Computed values

gas-phase DEA of Nb(tBu)Cl4 yielding NbCl4⁻ and a neutral tBu radical by PBE0-D3(BJ)//ωB97X-D3(BJ) (remark: not checked against measurements) → thermochemical threshold energy at 0 K -1.45 eV